First-principles data

crystal  space group  case  theory  remark  surface energy [J/m2]
Sc5AsSe4  Immm, No. 71  (100) face, film thickness 3.8 Å  r²SCAN  doubtful: the cell's symmetry or starting geometry may have kept it from a lower structure  0.9
ZrIrCu  Cmcm, No. 63  (100) face, film thickness 4.2 Å  MACE-MPA-0 (machine-learned potential)  -  1.8
CsRb4I5  R-3m, No. 166  (11-20) face, film thickness 7.8 Å  r²SCAN  -  0.2
MnPt7Ge2  I4/mmm, No. 139  (100) face, film thickness 5.9 Å  MACE-MPA-0 (machine-learned potential)  -  1.6
GaAl4AsSb4  R3m, No. 160  (11-20) face, film thickness 6.4 Å  vdW-DF3-opt2  doubtful: it includes the strain energy of another functional's geometry  0.7
TaSi2C3  Cmc21, No. 36  (110) face, film thickness 4.9 Å  SevenNet-l3i5 (machine-learned potential)  -  2.2
SrPdSb  P63/mmc, No. 194  (11-20) face, film thickness 11.2 Å  LDA  doubtful: it includes the strain energy of another functional's geometry  1.0
IrCo  R-3m, No. 166  (10-11) face, film thickness 4.5 Å  HSE12  doubtful: it includes the strain energy of another functional's geometry  2.4
GaAlSb2  Pca21  (110) surface, 10.6 Å film  HSE06  doubtful: it includes the strain energy of another functional's geometry  0.7
W4Pt5Cu  P4/mmm, No. 123  (101) face, film thickness 10.8 Å  HISS  doubtful: it includes the strain energy of another functional's geometry  2.8
Ga2AlBAs4  Cm, No. 8  (010) face, film thickness 3.8 Å  LDA  doubtful: it includes the strain energy of another functional's geometry  0.7
Al5P4Sb  I-4, No. 82  (100) face, film thickness 17.7 Å  r²SCAN  -  1.5
LiMgPtSb  F-43m  (110) surface, 9.1 Å film  r2SCAN+rVV10  doubtful: it includes the strain energy of another functional's geometry  0.6
Ag2CdSiS3Te  Cm, No. 8  (010) face, film thickness 11.8 Å  HSE06  -  0.3
Mg3Pd3Ga2  Cmcm  (001) surface, 13.1 Å film  HSE12s  doubtful: it includes the strain energy of another functional's geometry  1.0
Ti3Pt2NiGe3  P3m1, No. 156  (11-20) face, film thickness 6.2 Å  HSE06  doubtful: it includes the strain energy of another functional's geometry  2.2
RhPd  P-3m1, No. 164  (0001) face, film thickness 8.9 Å  HSE06  doubtful: it includes the strain energy of another functional's geometry  1.1
Zr2Ta3Ge4  P21/c  (100) surface, 13.0 Å film  HSE06  doubtful: it includes the strain energy of another functional's geometry  1.8
Ta3W2Mo3  Immm, No. 71  (010) face, film thickness 6.7 Å  EAM (force field)  -  2.2
Mg2RhAu  Fm-3m, No. 225  (110) face, film thickness 6.7 Å  r2SCAN+SOC  -  1.3
SrPtZn  P4/nmm  (100) surface, 6.5 Å film  rev-vdW-DF2  doubtful: it includes the strain energy of another functional's geometry  0.9
Ca2ZrO4  Pbam  (010) surface, 4.9 Å film  MACE-MPA-0 (machine-learned potential)  -  1.1
Ca2GaGeAs  P21/m, No. 11  (010) face, film thickness 8.3 Å  LDA  -  0.9
Zr2Al3  Fdd2, No. 43  (100) face, film thickness 7.2 Å  PBEsol  -  1.9